| crystal | symmetry | functional | result |
|---|---|---|---|
| Ba3Sr2Nb4O15 | P3m1 | HSE06 | mass density 5.976 g/cm^3; mean nearest-neighbor separation 2.069 Å; cell parameter a 5.736 Å; lattice constant c 11.69 Å; mean Ba–neighbor distance (12 nearest neighbors) 2.880 Å; mean Sr–neighbor distance (12 nearest neighbors) 2.893 Å |
| Y4Co4InGa | P4/m | PBEsol | mass density 6.997 g/cm^3; mean nearest-neighbor separation 2.550 Å; cell parameter a 6.827 Å; lattice constant c 3.951 Å; mean In–neighbor distance (4 nearest neighbors) 2.844 Å; mean Ga–neighbor distance (4 nearest neighbors) 2.649 Å |
| Ti5Re3 | Pmm2 | r2SCAN | mass density 10.54 g/cm^3; mean nearest-neighbor separation 2.673 Å; cell parameter a 3.103 Å; cell parameter along the b axis 6.245 Å; lattice constant c 6.485 Å; mean Re–neighbor distance (8 nearest neighbors) 2.679 Å |
| FeNb2Te6 | C2/m | rVV10 | mass density 6.659 g/cm^3; mean nearest-neighbor separation 2.732 Å; cell parameter a 14.00 Å; cell parameter along the b axis 3.632 Å; lattice constant c 11.33 Å; angle β between the conventional lattice vectors a and c 119.3 ° |